First-principles data

DFT-r2SCAN run on FeCoNiZn (#216) finished: 400–700 nm absorption cross section per volume of a sphere in water in the small-particle limit = 13 μm²/μm³, 700–1350 nm absorption cross section per volume of a sphere in water in the small-particle limit = 5.7 μm²/μm³